[r2SCAN+rVV10] a parallel bilayer of MgCl2 on PtS2 midway between AbC AbC and AbC BcA stacking, sites lettered from the bottom, anions in capitals, strained to a common lattice (remark: not checked against measurements): interlayer sliding energy measured from the AbC AbC registry = 11.45 meV per unit cell, interlayer spacing d (between the facing atomic planes) = 3.229 Å, electrostatic potential jump from the vacuum below to the vacuum above = 138.5 mV